## TiMo4 (space group I4/m)
DFT-PBEsol results
DOS within ~0.2 eV of E_F: 0.608 states/eV per atom